SrAg$_2$GeO$_4$ (space group I222) by r²SCAN => hole mass (along a) 0.67 m_e, hole mass (along b) 0.88 m_e, hole mass (along c) 2.8 m_e
LuCrPoO$_6$ (space group P$\bar{3}$1c) by r²SCAN => hole mass (in the ab plane) 2.2 m_e, hole mass (along c) 6.6 m_e
Cs3KHg2H8 (space group P-3m1) by r²SCAN => hole mass (in the ab plane) 5.2 m_e, hole mass (along c) 0.68 m_e
ordered CrSe$_{1.5}$S$_{0.5}$ (space group P3m1) by r²SCAN+rVV10 => hole mass (in the ab plane) 2.0 m_e, hole mass (along c) 8.8 m_e
Cu$_2$Cd$_3$P$_{10}$ (copper cadmium phosphide) (space group R3m) by r²SCAN => hole mass (in the ab plane) 0.73 m_e, hole mass (along c) 0.33 m_e
Lu$_2$MoO$_6$ (lutetium molybdenum oxide) (space group I$\bar{4}$2m) by r²SCAN => hole mass (in the ab plane) 1.6 m_e
LiBiSnCl$_6$ (lithium bismuth tin chloride) (space group P$\bar{3}$1c) by r²SCAN+rVV10 => hole mass (in the ab plane) 0.78 m_e, hole mass (along c) 0.93 m_e
TlGaSe2 (space group I4/mcm) by r²SCAN+rVV10 => hole mass (in the ab plane) 0.40 m_e, hole mass (along c) 5.6 m_e
K2SmBiSe4 (space group P2/m) by r²SCAN+rVV10 => hole mass (along a) 0.47 m_e, hole mass (along b) 2.3 m_e, hole mass (normal to the ab plane) 14 m_e
CoTaWO$_6$ (cobalt tantalum tungsten oxide) (space group P4$_2$nm) by r²SCAN+U => hole mass (in the ab plane) 5.0 m_e
Rb$_2$HoBiS$_4$ (rubidium holmium bismuth sulfide) (space group P2/m) by r²SCAN+rVV10 => hole mass (along a) 0.33 m_e, hole mass (along b) 2.1 m_e, hole mass (normal to the ab plane) 3.6 m_e
KLiMnI4 (space group I-4) by r²SCAN+U+rVV10 => hole mass (in the ab plane) 17 m_e, hole mass (along c) 10 m_e
C$_{15}$H$_{13}$BrCl$_2$N$_2$O$_3$ (space group P$\bar{1}$) by r²SCAN+rVV10 => hole mass (at 2° from a) 7.3 m_e
Zr$_2$ON$_2$ (space group P1) by r²SCAN => hole mass (at 18° from [1−1−1]) 1.4 m_e, hole mass (at 19° from the normal to the ab plane) 2.2 m_e, hole mass (at 2° from [110]) 7.2 m_e
C$_8$H$_{18}$Br$_4$Si$_2$ (space group P$\bar{1}$) by r²SCAN+rVV10 => hole mass (at 18° from [111]) 1.4 m_e, hole mass (at 19° from [1−10]) 3.6 m_e, hole mass (at 14° from [110]) 20 m_e
BaPb$_2$S$_3$ (barium lead sulfide) (space group Immm) by r²SCAN+rVV10 => hole mass (along b) 0.25 m_e, hole mass (along c) 0.53 m_e, hole mass (along a) 0.61 m_e